amorphous oxide with a metal composition of In:Ga:Zn = 1:1:4, Zn atom (bonded to 5 O at 1.97 to 2.41 Å), sample 6, generated by quenching, no defect introduced by r2SCAN with semicore states (remark: such values missed their lab check; a learned potential made the glass) => C_Q(⁶⁷Zn) 17.4 MHz
amorphous SiO_x network with stoichiometry x = 1.75 (represented by Si₄₀O₇₀), one He atom by rev-vdW-DF2 on r2SCAN+rVV10 geometries (remark: not checked against measurements; the glass is a bond-switching model; in some cells a structure isn't fully relaxed) => migration barrier from the lowest-energy site to the highest saddle point on the most favorable path through the glass, median across 5 simulation cells 0.32 eV